PBEsol on HSE06 geometries run on 4H-SiC (space group P63mc), B on Si's site next to F on C's site, 4H polytype, charge +1, spin 1/2, on the hexagonal site of Si and the quasi-cubic site of C, about C1 symmetry, nucleus: Si with 4 C at 1.88 to 1.89 Å, 2.9 Å from the atom with the most spin (remark: this charge is never the stable one; rough, as it's sensitive to the k-mesh; the isotropic part lacks core polarization) finished: isotropic ²⁹Si hyperfine coupling a = -48.8 MHz, axial ²⁹Si hyperfine coupling b (A∥ = a + 2b) = -1.72 MHz